At the PET-OMat-S (machine-learned potential) level, NbW2Mo2 [No. 42] (remark: without LO-TO splitting) shows an ω_max(Γ) of 236 cm⁻¹.